DFT results

compound; system; theory; remark; result
amorphous indium gallium oxide with an atomic In:Ga ratio of 1:5; O atom (neighbours Ga at 1.83 Å (which has 4 O), Ga at 1.85 Å (4 O), Ga at 1.98 Å (5 O)), defect-free, quenched sample 1; LAK ΔSCF on r2SCAN geometries; "not checked against measurements; a learned potential made the glass"; O 1s core-level binding energy shift relative to the O average in the defect-free film 0.77 eV
dissociation of adsorbed CH₃OH into adsorbed CH₃O and H on Ru(0001) at an EtCp precoverage of 1.3 nm⁻²; 1.59 nm² cell; RPBE//rev-vdW-DF2; not checked against measurements; surface reaction energy ΔE, each adsorbate in its own cell -0.05 eV
GaAs; V_Ga, charge -1, spin 1, about C3v symmetry, nucleus: As with 4 Ga at 2.45 to 2.48 Å, 4.13 Å from the atom with the most spin, mean of 6 alike; hybrid DFT (HSE06); probably depends on the cell's size; "⁷⁵As NQCC 13.3 MHz; η_Q 0.75; Voronoi spin population of the atom 0.043 electrons; s contribution to the site's PAW-sphere spin magnetisation 0.001 electrons; PAW-sphere p spin population of the atom 0.025 electrons"
amorphous InGaZnO₄ quenched at 3 K/ps; "O atom (bonded to 1 In and 2 Ga; 3.93 Å from the defect) at interstitial H (charge +1; as a hydroxyl; nearest metals Ga at 2.3 Å, In at 2.5 Å, In at 2.8 Å, In at 3.1 Å and Zn at 3.2 Å)"; DFT (r2SCAN); "such values missed their lab check; a learned potential made the glass"; "¹⁷O quadrupolar coupling constant C_Q 2.42 MHz; asymmetry parameter η of the electric field gradient tensor 0.13"
hydroxylated α-Al2O3(0001), with 15.3 bridging OH per nm²; "C atom (in C2H6Al; bonded to 3 H and Al; one of 2 alike) of the adsorbed product of the step O-H* + AlMe3 → O-AlMe2* + CH4, coverage 0.73 per nm²"; PBEsol ΔSCF on r2SCAN+rVV10 geometries; "not checked against measurements; the product may have lower forms"; C 1s core-level shift (CLS) referenced to C coordinated by 3 H and Al in the free AlMe3 molecule -2.50 eV
gas-phase abstraction Ir(acac)(cod) + OH → Ir(CH3C(O)CHC(CH2)O)(cod) + H2O; acac: acetylacetonate, cod: 1,5-cyclooctadiene; r2SCAN-D4//ωB97X-D3(BJ); "the same calculation in ωB97M-V missed its lab check on activation energies; part of the path wasn't followed, so the barrier may be higher"; 298 K activation enthalpy for the doublet channel measured from the separated-reactant asymptote -53.8 kJ mol⁻¹
single Ru atom adsorbed on Mo(100); -; RPBE; the same calculation in r2SCAN+rVV10 missed its lab check on metal adatoms; atomic adsorption energy with respect to the isolated atom (negative means binding) -5.983 eV
Si3Ge (P-4m2) with Bi on 2.08% of the Ge sites (2.5×10²⁰ cm⁻³); ordered alloy, periodic array of neutral dopants, at the undoped r2SCAN lattice, no spin-orbit coupling; DFT (r2SCAN); not checked against measurements; "doped-to-undoped band velocity ratio at the Fermi surface, corrected for supercell band folding 1.02; band-unfolding weight on the Fermi surface 88 %; fraction of the band's weight on bismuth at the Fermi surface 5.2 %; Fermi-surface band character from the original atom on the dopant site, before substitution 0.9 %"
amorphous In-Ga-Zn oxide (In:Ga:Zn = 1:3:2); O atom (bonded to 3 Ga and 1 Zn at 1.86 to 2.09 Å), defect-free, quenched sample 5; r2SCAN with semicore states; "such values missed their lab check; a learned potential made the glass"; ¹⁷O quadrupolar coupling constant C_Q -2.09 MHz
Si₀.₅Ge₀.₅(001)-(2×1) with all other surface sites capped by H; band of the umbrella of SiH3 bonded to Si (2 modes per cell) at the reacting site after the step Si2H6(g) → SiH3* + SiH3* (at the two atoms of one dimer (bare Si and bare Si)), 2.5 nm² cell; DFT (PBEsol); "not checked against measurements; the product may have lower forms; rough, from few k-points"; IR band intensity per simulation cell (sum over both field directions parallel to the surface) 270 km/mol
SiFI₂ on the silicon-terminated (021) surface of C49-phase TiSi₂ (lattice parameters a < c < b); -; optB88-vdW//rev-vdW-DF2; "the same calculation in rev-vdW-DF2 missed its lab check; some starts fell apart, so it may be short-lived"; formation energy referenced to gas-phase HF, SiH₄, HI and H₂ -3.65 eV
HF adsorbed on Rh(111); -; rev-vdW-DF2; this method missed its lab check; adsorption energy ΔE_ads (exothermic negative) -0.19 eV
amorphous TiO2 with 4.1 OH per nm²; "reaction [C4H10O3P]H* + HfCl4 → [C4H10O3P]HfCl3* + HCl at a full inhibitor layer of butylphosphonic acid (bound by BuPO3H2 + OH* → PC4H10O3* + H2O; 3.4 per nm²), less one molecule per cell,, 1.46 nm² cell"; optB88-vdW//r2SCAN+rVV10; "not checked against measurements; one patch of a glass that a learned potential made; the reference layer relaxed to a lower form"; ΔE_r for forming the adsorbed products from the non-interacting reactants -0.84 eV
bare TiN(100); "F atom (bonded to Ti of the surface; one of 3 alike) of reacted NF3 (split into N (on N and Ti) and 3 × F (on Ti)), coverage 0.86 per nm²"; r2SCAN ΔSCF on r2SCAN+rVV10 geometries; "its lab check passed, but had no case like this; other products may be lower"; binding energy of the F 1s photoemission line (zero at the Fermi level, calibrated using one measured line) 683.96 eV
clean cobalt (0001) surface; ordered monolayer of the thiol C12H23F3S (R-SH → RS* + ½ H2, R = 12,12,12-trifluorododecyl), 3.17 molecules per nm², 1 per cell; optB88-vdW on rev-vdW-DF2 geometries; "not checked against measurements; noisy by about 0.05 eV"; work function of the bare surface 5.24 eV
bare Ru(0001) versus dried amorphous SiO2, with strained, exposed Si and 1.4 free OH per nm²; initial uptake of RuO4 with no inhibitor, precursor at 10 Pa; transition-state theory on rev-vdW-DF2//r2SCAN+rVV10 (no better than guessing on published processes); "this method missed its lab check on sticking probabilities; first steps on ideal surfaces, not a film's selectivity; one patch of a glass that a learned potential made; the limits are for a further step that takes 1 s or no time; the slab has a lower form; this approach missed its lab check on selectivity; uptake on Ru(0001) may be too high; uptake on dried SiO2 may be too high"; "lower limit of log10 of the uptake rate on Ru(0001) over that on dried SiO2 (150 °C) 0.0; lower limit of log10 of the uptake rate on Ru(0001) over that on dried SiO2 (250 °C) 0.0; lower limit of log10 of the uptake rate on Ru(0001) over that on dried SiO2 (350 °C) 0.0; upper limit of log10 of the uptake rate on Ru(0001) over that on dried SiO2 (150 °C) 9.6; upper limit of log10 of the uptake rate on Ru(0001) over that on dried SiO2 (250 °C) 11.0; upper limit of log10 of the uptake rate on Ru(0001) over that on dried SiO2 (350 °C) 12.0"